| formula | space group | method | result |
|---|---|---|---|
| orthorhombic BaSr<sub>2</sub>Ga | Cmcm | r2SCAN | density of states at the Fermi level 0.27 per eV per atom |
| trigonal Sc<sub>2</sub>WO<sub>6</sub> | P321 | r2SCAN | density of states effective mass for electrons 2.1 m_e; effective density of states in the conduction band at 300 K 7.6e+19 cm^-3; energy distance from the lowest conduction band to the next 0.24 eV; hole effective mass m<sub>h</sub>* 5.8 m_e; hole density-of-states effective mass 12 m_e; valence-band effective DOS at 300 K 1e+21 cm^-3 |